LDA gives Co1 Ru3 (P-6m2) (+2% equibiaxial strain in (0001)) a density of states within about 0.2 eV of the Fermi level of 1.274 states/eV per atom and a mean Fermi velocity of 3.434 10⁵ m/s.
PBE gives C4 Ta2 Ti1 V1 (Pmmm) (-0.8% equibiaxial strain in (010)) a density of states within about 0.2 eV of the Fermi level of 0.372 states/eV per atom.